Simulation summary

* clean (0001) face of Al<sub>2</sub>O<sub>3</sub> in the alpha phase, surface Al atom (bonded to 3 O, and to Cl of the adsorbate; 0.3 Å above the adsorbate-free surface's top heavy atom; one of 3 alike) beside reacted SnCl4 (split into Cl3Sn (on Al and O) and Cl (on Al)), adsorbed at a surface density of 0.73 × 10¹⁴ per cm²: r2SCAN ΔSCF on r2SCAN+rVV10 geometries (remark: its lab check passed, but had no case like this; other products may be lower) core-level Al 2p3/2 binding-energy shift (relative to the substrate's own line) 0.79 eV, initial-state part of the Al 2p3/2 shift (relative to the substrate's own line) 0.54 eV, final-state (screening) part of the Al 2p3/2 shift (relative to the substrate's own line) 0.25 eV